Simulation summary

HSE06 gives a near-interface Ge vacancy in SiO2/Si0.5Ge0.5(001) (Si0.5Ge0.5 pseudomorphic to Si) (9.0 Å into the Si0.5Ge0.5 from interface 2, at a site bonded to 2 Ge + 2 Si) (remark: one site in one model; one charge is only metastable; a nearby site is lower; a lower state of another sort isn't counted; this method missed its lab check) a Franck–Condon (vertical) charge transition level, +1 → 0, above the Si0.5Ge0.5 valence band edge of 0.00 eV, an energy gained by relaxing the defect in charge state 0 from the geometry of charge state +1 of 0.28 eV, a Franck–Condon (vertical) charge transition level, 0 → +1, above the Si0.5Ge0.5 valence band edge of -0.54 eV, an energy gained by relaxing the defect in charge state +1 from the geometry of charge state 0 of 0.25 eV and a ΔQ = (Σ m_i ΔR_i²)^½ between charge states +1 and 0 of 7.5 amu^½ Å.